| Compound | Space group | System | Theory | Remark | Formation energy [eV] |
|---|---|---|---|---|---|
| Mo2S3Te | P2/m | neutral S vacancy (site 1 of 3), 24-atom cell, from the pure elements | rVV10 | - | 3.39 |
| monoclinic GaTe5Y6 | C2/m, No. 12 | neutral Vac_Te (site 2 of 3), 36-atom cell, from the pure elements | DFT-LDA | doubtful: it includes the strain energy of another functional's geometry | 4.31 |
| hexagonal CoSnTi | P63/mmc, No. 194 | neutral Vac_Co, 36-atom cell, from the pure elements | mBEEF | doubtful: it includes the strain energy of another functional's geometry | 0.36 |
| monoclinic ordered GaP0.75As0.25 | Cc, No. 9 | neutral O_i, 32-atom cell, from the pure elements | r2SCAN meta-GGA | - | -1.34 |
| MgAu5Bi | P4/mmm | neutral Au vacancy (10-fold site), 28-atom cell, from the pure elements | DFT (PBEsol) | - | 0.87 |
| MgIn12Sn3 | P4/mmm | neutral Sn-on-In antisite (site 4 of 5), 32-atom cell, from the pure elements | DFT-LDA | doubtful: it includes the strain energy of another functional's geometry | 0.10 |
| tetragonal Hf3IrRu2 | P4/mmm, No. 123 | neutral Vac_Hf (next to 8 Ru), 24-atom cell, from the pure elements | r2SCAN-L | doubtful: it includes the strain energy of another functional's geometry | 2.99 |
| cubic HfPdPtSc | F-43m, No. 216 | neutral Sc_Hf, 32-atom cell, from the pure elements | r2SCAN meta-GGA | doubtful | -0.74 |
| tetragonal Pd3Ti5 | P4/mmm, No. 123 | neutral Pd_Ti (site 3 of 3), 32-atom cell, Ti-rich | DFT (PBEsol) | - | 1.42 |
| Sn3TeSe3 | P21/m | neutral Se vacancy (4-fold site), 28-atom cell, from the pure elements | BEEF-vdW | doubtful: it includes the strain energy of another functional's geometry | 0.60 |
| orthorhombic RuTi2 | Cmcm, No. 63 | neutral Ti_Ru, 36-atom cell, Ti-rich | r2SCAN+D3(BJ)-ATM | - | 0.50 |
| monoclinic Cd2Hg2SSe3 | Pm, No. 6 | neutral Vac_Se (site 3 of 3), 32-atom cell, from the pure elements | DFT-LDA | doubtful: it includes the strain energy of another functional's geometry | 2.35 |